Simulation summary

transition-state theory on ωB97M-V//r2SCAN+rVV10 predicts that the etch step (*N)2(*NH)Si(NH2) + HCl(g) + H2O(g) → (*N)2(*NH)SiCl + H2O(g) + NH3(g) (HCl replacing NH2, with H2O as the proton's relay) on (0001) surface of β-Si3N4 with 6.0 NH2 nm⁻² and 6.0 NH nm⁻² (1.50 nm² cell) (remark: r2SCAN+rVV10 missed its lab check on barriers; a higher saddle may lie on the way; the saddle covers only a later part of the step) has a log10 of the rate constant of crossing the barrier in s⁻¹ (from the adsorbed state, 25 °C) of -20.7, a log10 of the rate constant of crossing the barrier in s⁻¹ (from the adsorbed state, 250 °C) of -5.9 and a log10 of the rate constant of crossing the barrier in s⁻¹ (from the adsorbed state, 600 °C) of 2.1.